Simulation summary

PBE gives a (100)-oriented ordered Ga0.5Al0.5As surface (space group Pmn2_1) (8.1 Å thick film) an EA of 3.8 eV.